crystal	symmetry	case	functional	remark	result
gas-phase dissociative ionization e⁻ + WCpH → WCp + H⁺ + 2 e⁻	-	-	B2GP-PLYP-D3(BJ)//ωB97X-D3(BJ)	not checked against measurements; a ground state's spin is unsure; a structure keeps a stray imaginary mode	thermochemical threshold energy at 0 K 17.10 eV
amorphous 2:1:1 indium-gallium-zinc oxide	-	In atom (with a share of the trapped electrons; neighbours O at 2.13, 2.16, 2.17 and 2.39 Å; nearest metal Zn at 2.88 Å; 1.91 Å from the defect) at an O vacancy (charge 0; the missing O was bonded to 2 In and 2 Zn; nearest metals Zn at 1.6 Å, In at 1.9 Å, In at 2.2 Å, Zn at 2.4 Å and In at 3.5 Å)	DFT-r2SCAN	a learned potential made the glass	gain of s electrons in the atom's sphere (relative to the same atom without the defect) 0.11
adsorbate-free Ru(0001)	-	intact adsorbed (benzene)(1,3-cyclohexadiene)ruthenium, surface coverage 0.99 nm⁻²	r2SCAN on r2SCAN+rVV10 geometries	partly dissociated, with a bond stretched by over 18%; at best metastable, as a reacted form is lower	work function with the adsorbate 3.57 eV
Mo(NH2)F3 adsorbed on Mo/N-terminated β-Mo2N(001)	-	-	rev-vdW-DF2	this method missed its lab check	formation energy (against Mo(s), HF(g), NH3(g) and H2(g)) -5.00 eV
bare Cu(111)	-	ordered monolayer of the carboxylic acid C11H5F17O2 (R-COOH → RCOO* + ½ H2, R = 1H,1H,2H,2H-perfluorodecyl), 3.04 molecules per nm², 1 per cell	rev-vdW-DF2	-	number of gauche bonds in the tails 0 per cell; mean number of bonds to the surface 2 per molecule; mean bond length from the molecule's O to the surface's Cu 2.00 Å
H-terminated Ge(110)	-	reaction H* + H* → H2(g) (recombinative desorption) at two bonded surface atoms (Ge-H and Ge-H), slab model with a 1.36 nm² lateral cell	RPBE//r2SCAN+rVV10	r2SCAN+rVV10 missed its lab check on barriers	activation barrier 2.18 eV; reverse barrier (from the adsorbed products) 1.31 eV
isolated Ca atom on defective free-standing ML 1H-MoS$_{2}$ (one V_S, upper S sublayer)	-	-	rev-vdW-DF2 on r2SCAN+rVV10 geometries	the same calculation in r2SCAN+rVV10 missed its lab check	binding energy (at its deepest site, against the free atom, positive if bound) 3.60 eV; energy relative to an adatom on the pristine sheet (at its deepest site) -2.25 eV
wurtzite aluminum nitride	P6$_{3}$mc, hexagonal	point defect P$_{N}$, uncharged defects at 1E20/cm3, 300 K, relaxation-time approx.	HSE06 (partly with r2SCAN force constants) + T-matrix and Boltzmann transport	the same calculation in r2SCAN missed its lab check	phonon frequency (below which 50% of the heat is carried) 3.4 THz; phonon mean free path (below which 50% of the heat is carried) 510 nm